Task: estimate the r2SCAN result for ScFe2GeC in No. 63.
Answer: mean Bader basin volume V_Bader of Sc 10.3 Å³, mean Bader basin volume V_Bader of Fe 12.1 Å³, mean Bader basin volume V_Bader of Ge 17.3 Å³ and mean Bader basin volume V_Bader of C 13.5 Å³

Q: What does r2SCAN give for KLiPbF6 in No. 163?
A: The mean Bader basin volume V_Bader of K is 20.7 Å³, the mean Bader basin volume V_Bader of Li is 3.0 Å³, the mean Bader basin volume V_Bader of Pb is 13.2 Å³ and the mean Bader basin volume V_Bader of F is 17.1 Å³.

Q: What does r2SCAN give for AuSn in No. 70?
A: The mean Bader basin volume V_Bader of Au is 24.4 Å³ and the mean Bader basin volume V_Bader of Sn is 20.5 Å³.

Q: What does r2SCAN give for AgSiTeO6 in No. 15?
A: The mean Bader basin volume V_Bader of Ag is 15.3 Å³, the mean Bader basin volume V_Bader of Si is 2.6 Å³, the mean Bader basin volume V_Bader of Te is 8.6 Å³ and the mean Bader basin volume V_Bader of O is 12.6 Å³.

Q: What does r2SCAN+rVV10 give for PtTe in No. 131?
A: The mean Bader basin volume V_Bader of Pt is 26.5 Å³ and the mean Bader basin volume V_Bader of Te is 25.8 Å³.

Q: What does r2SCAN+U give for Rb2FeF5 in No. 62?
A: The mean Bader basin volume V_Bader of Rb is 24.4 Å³, the mean Bader basin volume V_Bader of Fe is 7.3 Å³ and the mean Bader basin volume V_Bader of F is 15.0 Å³.

Q: What does r2SCAN give for SrY4Mg5 in No. 123?
A: The mean Bader basin volume V_Bader of Sr is 24.6 Å³, the mean Bader basin volume V_Bader of Y is 24.4 Å³ and the mean Bader basin volume V_Bader of Mg is 34.2 Å³.

Q: What does r2SCAN give for Sc2Au4Zn3 in C2/m?
A: The mean Bader basin volume V_Bader of Sc is 10.8 Å³, the mean Bader basin volume V_Bader of Au is 23.3 Å³ and the mean Bader basin volume V_Bader of Zn is 14.1 Å³.

Task: estimate the r2SCAN result for AgBi2PtO6 in No. 146.
Answer: mean Bader basin volume V_Bader of Ag 18.2 Å³, mean Bader basin volume V_Bader of Bi 17.8 Å³, mean Bader basin volume V_Bader of Pt 12.6 Å³ and mean Bader basin volume V_Bader of O 13.0 Å³

Q: What does r2SCAN+rVV10 give for Sr5As3F in No. 140?
A: The mean Bader basin volume V_Bader of Sr is 20.6 Å³, the mean Bader basin volume V_Bader of As is 45.3 Å³ and the mean Bader basin volume V_Bader of F is 15.6 Å³.

Q: What does r2SCAN give for ordered Ta0.5Nb2.5Mo2 in No. 123?
A: The mean Bader basin volume V_Bader of Ta is 18.5 Å³, the mean Bader basin volume V_Bader of Nb is 15.5 Å³ and the mean Bader basin volume V_Bader of Mo is 18.3 Å³.

Task: estimate the r2SCAN result for Mg3NbFe8 in R3m.
Answer: mean Bader basin volume V_Bader of Mg 5.7 Å³, mean Bader basin volume V_Bader of Nb 17.2 Å³ and mean Bader basin volume V_Bader of Fe 16.7 Å³

Task: estimate the r2SCAN+rVV10 result for Sr2CoN in P4/mmm.
Answer: mean Bader basin volume V_Bader of Sr 26.2 Å³, mean Bader basin volume V_Bader of Co 33.3 Å³ and mean Bader basin volume V_Bader of N 14.4 Å³

Task: estimate the r2SCAN result for NiAlAm3S7 in No. 173.
Answer: mean Bader basin volume V_Bader of Ni 10.3 Å³, mean Bader basin volume V_Bader of Al 5.0 Å³, mean Bader basin volume V_Bader of Am 19.9 Å³ and mean Bader basin volume V_Bader of S 26.0 Å³

Task: estimate the r2SCAN result for CaAgAu2 in No. 59.
Answer: mean Bader basin volume V_Bader of Ca 12.4 Å³, mean Bader basin volume V_Bader of Ag 19.4 Å³ and mean Bader basin volume V_Bader of Au 24.5 Å³

Task: estimate the r2SCAN+rVV10 result for C18H14ClP in P-1.
Answer: mean Bader basin volume V_Bader of C 11.6 Å³, mean Bader basin volume V_Bader of H 6.7 Å³, mean Bader basin volume V_Bader of P 17.8 Å³ and mean Bader basin volume V_Bader of Cl 28.2 Å³

Task: estimate the r2SCAN+U result for Cs2BaNpO5 in Immm.
Answer: mean Bader basin volume V_Bader of Cs 33.7 Å³, mean Bader basin volume V_Bader of Ba 27.0 Å³, mean Bader basin volume V_Bader of Np 13.6 Å³ and mean Bader basin volume V_Bader of O 15.7 Å³

Task: estimate the r2SCAN+U result for Cs2CoPd3F12 in P-1.
Answer: mean Bader basin volume V_Bader of Cs 39.4 Å³, mean Bader basin volume V_Bader of Co 8.9 Å³, mean Bader basin volume V_Bader of Pd 13.2 Å³ and mean Bader basin volume V_Bader of F 14.8 Å³

Task: estimate the r2SCAN result for KSbTeO6 in No. 149.
Answer: mean Bader basin volume V_Bader of K 20.8 Å³, mean Bader basin volume V_Bader of Sb 9.3 Å³, mean Bader basin volume V_Bader of Te 8.8 Å³ and mean Bader basin volume V_Bader of O 16.5 Å³

Task: estimate the r2SCAN result for Sr2Ir5B4 in No. 69.
Answer: mean Bader basin volume V_Bader of Sr 16.1 Å³, mean Bader basin volume V_Bader of Ir 18.8 Å³ and mean Bader basin volume V_Bader of B 8.2 Å³

Task: estimate the r2SCAN+rVV10 result for Tl2AgPSe4 in No. 82.
Answer: mean Bader basin volume V_Bader of Tl 31.5 Å³, mean Bader basin volume V_Bader of Ag 22.7 Å³, mean Bader basin volume V_Bader of P 15.3 Å³ and mean Bader basin volume V_Bader of Se 30.4 Å³

Q: What does r2SCAN give for Li3TlPa4S12 in Im-3?
A: The mean Bader basin volume V_Bader of Li is 4.4 Å³, the mean Bader basin volume V_Bader of Tl is 28.7 Å³, the mean Bader basin volume V_Bader of Pa is 18.8 Å³ and the mean Bader basin volume V_Bader of S is 30.9 Å³.

Q: What does r2SCAN+rVV10 give for Tl2SiTe3 in No. 2?
A: The mean Bader basin volume V_Bader of Tl is 32.7 Å³, the mean Bader basin volume V_Bader of Si is 15.6 Å³ and the mean Bader basin volume V_Bader of Te is 40.8 Å³.

Task: estimate the r2SCAN result for Ni15GaAl4 in P4/mmm.
Answer: mean Bader basin volume V_Bader of Ni 12.6 Å³, mean Bader basin volume V_Bader of Ga 10.9 Å³ and mean Bader basin volume V_Bader of Al 5.0 Å³

Task: estimate the r2SCAN+U+rVV10 result for Cs2CaMnCl6 in Fm-3m.
Answer: mean Bader basin volume V_Bader of Cs 36.7 Å³, mean Bader basin volume V_Bader of Ca 12.7 Å³, mean Bader basin volume V_Bader of Mn 11.1 Å³ and mean Bader basin volume V_Bader of Cl 31.3 Å³

Task: estimate the r2SCAN result for Ni5GaSi in No. 123.
Answer: mean Bader basin volume V_Bader of Ni 11.8 Å³, mean Bader basin volume V_Bader of Ga 11.3 Å³ and mean Bader basin volume V_Bader of Si 10.4 Å³

Task: estimate the r2SCAN result for Na3PdIn3O8 in R-3m.
Answer: mean Bader basin volume V_Bader of Na 8.1 Å³, mean Bader basin volume V_Bader of Pd 11.2 Å³, mean Bader basin volume V_Bader of In 12.1 Å³ and mean Bader basin volume V_Bader of O 14.9 Å³

Q: What does r2SCAN give for Ta3Mn2Fe in P4/mmm?
A: The mean Bader basin volume V_Bader of Ta is 14.5 Å³, the mean Bader basin volume V_Bader of Mn is 13.7 Å³ and the mean Bader basin volume V_Bader of Fe is 14.0 Å³.

Task: estimate the r2SCAN+rVV10 result for C7H5NO5 in No. 2.
Answer: mean Bader basin volume V_Bader of C 9.0 Å³, mean Bader basin volume V_Bader of H 3.9 Å³, mean Bader basin volume V_Bader of O 15.8 Å³ and mean Bader basin volume V_Bader of N 6.7 Å³

Task: estimate the r2SCAN result for Zr3CoGa5 in No. 189.
Answer: mean Bader basin volume V_Bader of Zr 15.1 Å³, mean Bader basin volume V_Bader of Co 15.1 Å³ and mean Bader basin volume V_Bader of Ga 17.9 Å³

Q: What does r2SCAN give for Ni2RuIrAl4 in No. 166?
A: The mean Bader basin volume V_Bader of Ni is 14.7 Å³, the mean Bader basin volume V_Bader of Ru is 24.8 Å³, the mean Bader basin volume V_Bader of Ir is 27.0 Å³ and the mean Bader basin volume V_Bader of Al is 5.0 Å³.

Q: What does r2SCAN give for Sr2Pd6InSi in No. 12?
A: The mean Bader basin volume V_Bader of Sr is 20.0 Å³, the mean Bader basin volume V_Bader of Pd is 23.4 Å³, the mean Bader basin volume V_Bader of In is 22.2 Å³ and the mean Bader basin volume V_Bader of Si is 12.6 Å³.